Simulation summary

According to r²SCAN, SrTaCl7 (space group P21/m) has a D_calc of 3.744 g/cm3, an avg. NN distance r_NN of 2.494 Å, a cell parameter a of 6.076 Å, a unit cell dimension b of 9.467 Å, a c-axis length of 8.014 Å and a conventional unit cell angle β of 96.12 °.

According to r²SCAN, Nb2O5 (space group Pbam) has a D_calc of 3.677 g/cm3, a c-axis length of 3.543 Å and an average Nb-site bond length (5 nearest neighbors) of 1.928 Å. Measurements on Nb2O5 (phase not stated) find a density of 4.55 g/cm³.

According to r²SCAN, TiPt2Al (space group P4/mmm) has a D_calc of 13.07 g/cm3, an avg. NN distance r_NN of 2.664 Å, a cell parameter a of 2.864 Å, a c-axis length of 7.201 Å and an average Pt-site bond length (13 nearest neighbors) of 2.805 Å.

At the GGA-PBEsol level, Pu2Ni (space group P-62m) (remark: not the ground state) shows a D_calc of 15.07 g/cm3, an avg. NN distance r_NN of 2.800 Å, a cell parameter a of 7.290 Å and a c-axis length of 3.928 Å.